Calculated properties

With scalar-relativistic MP2, we obtain for an isolated Sc⁰–Ga⁰ atom pair (lowest electronic state obtained, classical binary collision, repulsive part of the potential only, energy in the centre-of-mass frame) (remark: not checked against measurements) a momentum-transfer cross section (at 100 eV) of 3.64 Å², a momentum-transfer cross section (at 300 eV) of 2.13 Å², a momentum-transfer cross section (at 1000 eV) of 1.07 Å² and a momentum-transfer cross section (at 3000 eV) of 0.545 Å². Calculations on substitutional Cu on the Zr site in amorphous Cu50Zr50 (mean value over the sites sampled) with RPBE on r²SCAN geometries (remark: not checked against measurements; a learned potential made the glass; only 1 site gave a value) yield a substitution energy (against bulk Cu and bulk Zr) of 0.49 eV. With B2GP-PLYP-D3(BJ)//ωB97X-D3(BJ), we obtain for F-atom loss on electron ionization of gaseous BiF4 (products: BiF3⁺ + F + 2 e⁻) (remark: not checked against measurements) a thermochemical threshold energy at 0 K of 13.39 eV. Calculations on A15 Nb3Si (DFT-r2SCAN optimised crystal structure) with PBEsol + Boltzmann transport with a constant mean free path (remark: the same calculation in r2SCAN missed its lab check; the lattice has imaginary phonons at 295 K in one or more functionals) yield an ordinary weak-field Hall coefficient at 295 K (negative if electron-like) of 1.68 ×10⁻¹⁰ m³/C. With r²SCAN+rVV10//rev-vdW-DF2, we obtain for Nb2F5 in No. 229 (remark: has imaginary modes; open d shells are described poorly without a U; only collinear orders in a small cell were searched) a net magnetic moment per formula unit of 0.33 μB and a largest atomic moment of 0.12 μB. With ωB97M-V/SMD//B3LYP-D4 with 12 explicit outer waters and a learned potential's vibrations, we obtain for the aqueous conversion of [In(C8H5O4)(OH)(H2O)4]⁺ (octahedral, singlet, ligand bound by 1 carboxyl O, protonated at carboxyl O) to [In(C8H5O4)(OH)(H2O)5]⁺ (capped trigonal prismatic, singlet, ligand bound by 1 carboxyl O, protonated at carboxyl O) (balanced by liquid water; ligand, in any protonation state: phthalate) (remark: not checked against measurements; unsure by about 10 kJ/mol) a standard Gibbs energy change at 25 °C of 35.0 kJ/mol. With HSE06 on r²SCAN geometries, we obtain for an O atom (bonded to 1 In and 2 Ga; 3.38 Å from the defect) at interstitial H (charge -1; as H on metal; nearest metals Ga at 1.6 Å, Ga at 2.2 Å, Ga at 3.2 Å, Ga at 3.3 Å and In at 3.4 Å) in amorphous oxide with a metal composition of In:Ga:Zn = 1:4:1 (remark: such values missed their lab check; a learned potential made the glass; usually not the lowest form at this charge; includes a lasting rearrangement of the glass) a quadrupole coupling C_Q of ¹⁷O of 5.70 MHz. Calculations on the first intermediate of In–P bond scission in InCl2(H2O)-PH2 (InP cluster model) by H3PO4 in water (3 further explicit waters, etchant at 1 mol/L, a path on which the metal first binds the new group; at this point: with the bond whole and a new group other than water on the metal) with B3LYP-D4/C-PCM yield a In-P distance (bond to the leaving group) of 2.501 Å.